- ilmenite-type CaO₃Sn, substitutional Bi on the Ca site (BiCa), site fraction 1/8: r²SCAN+D3(BJ) substitution energy 6.93 eV
- Cs₅CuSb₂(11-20) slab (R-3m), film thickness 9.5 Å: HSEsol calculated band gap 0.52 eV
- As₂Ba₂Ge (P2₁/c), substitutional Si on the As site (SiAs) (site 2 of 2), site fraction 1/16: DFT-LDA (remark: doubtful: it includes the strain energy of another functional's geometry) substitution energy 1.97 eV
- BCoLaRh₂ (P4/mmm), neutral Co on the La site (CoLa), 30-atom host supercell, chemical potentials taken from the elemental phases: DFT (PBEsol) formation energy 3.62 eV
- Fr₂I₅Na₃ (C2/m), substitutional Mg on the Na site (MgNa) (6-fold site), site fraction 1/9: PBE0 (remark: doubtful: differences from other cells or methods may come from unequal k-meshes, smearings or other settings) largest spin moment on one atom 0.185 μB
- Al₃Ir₂La(110) slab (Cmcm), film thickness 6.2 Å: HSE06 hybrid DFT work function 3.35 eV
- Pt₃V(0001) slab (P6₃/mmc), film thickness 6.7 Å: HSE06 hybrid DFT calculated band gap 0.00 eV
- MoTa₇ (P2/m), substitutional Ti on the Ta site (TiTa) (site 2 of 4), site fraction 1/28: r2SCAN meta-GGA lattice constant a 2.860 Å, lattice constant b 9.235 Å, lattice constant c 5.446 Å, mean distance from the doped site to its 8 nearest neighbours 2.836 Å, change in volume per atom -0.193 %
- AlGaNP (P-4m2), substitutional Pb on the Al site (PbAl), site fraction 1/8: r2SCAN meta-GGA substitution energy 3.42 eV
- Ag₃RhZn₄(110) slab (P4/mmm), film thickness 4.3 Å: r2SCAN meta-GGA surface energy 1.16 J/m²
- CaCuGe₂Pt (I-4m2), neutral Ca vacancy (VCa), cell size N_atoms = 25: HISS density of states within about 0.4 eV of the Fermi level 0.352 states/eV per atom
- Fe₄Mn(0001) slab (R-3m), film thickness 4.0 Å: DFT (PBEsol) mean distance to the nearest neighbour 2.268 Å, distance between the film's outermost nuclei 3.016 Å, shortest distance between two atoms 2.239 Å
- BaMnO₇P₂ (P-1), neutral P on the Mn site (PMn), cell size N_atoms = 44: DFT (PBEsol) net spin moment of the cell 16 μB, largest spin moment on one atom 4.250 μB
- Ni₃Ta₂(100) slab (P4/nmm), film thickness 6.3 Å: HSE06 hybrid DFT density of states within about 0.2 eV of the Fermi level 0.587 states/eV per atom
- CdHg₂S₃(010) slab (Cc), film thickness 18.6 Å: r2SCAN meta-GGA surface energy 0.34 J/m²
- beta-Mn-type Al₂CMo₃, substitutional Sn on the Al site (SnAl), site fraction 1/16: HISS (remark: doubtful: the cells may differ in a second way, such as a distortion that only some of them made, so their differences needn't come from the stated change) density of states within about 0.4 eV of the Fermi level 0.410 states/eV per atom
- Te₃TiZr(010) slab (P2₁/m), film thickness 9.5 Å: HSE06 hybrid DFT density of states within about 0.2 eV of the Fermi level 0.296 states/eV per atom
- Cr5Co (Cmmm), (100) surface, 5.9 Å film: PBEsol+DMFT calculated band gap 0.00 eV
- InN₆Sc₂Y₃ (P4mm), neutral Sc on the Y site (ScY) (site 1 of 3), cell size N_atoms = 48: HSE06 hybrid DFT calculated widest gap near the Fermi level 1.256 eV, calculated gap between filled and empty levels 1.256 eV
- half-Heusler ScNiSb (F-43m), (110) surface, 8.5 Å film: r2SCAN meta-GGA electron affinity 3.70 eV
- FeSc₆Zn₅(001) slab (Immm), film thickness 20.6 Å: HSE06 hybrid DFT (remark: doubtful: it includes the strain energy of another functional's geometry) surface energy 1.42 J/m²
- AgCu₁₆Li (C2/m): DFT (PBEsol) formation energy 0.02 eV per atom
- Mo₂RhV₃(110) slab (P4/mmm), film thickness 4.3 Å: HSE12 density of states within about 0.2 eV of the Fermi level 0.612 states/eV per atom
- Sc2GaAlO6 (R-3): DFT (PBEsol) formation energy -3.01 eV per atom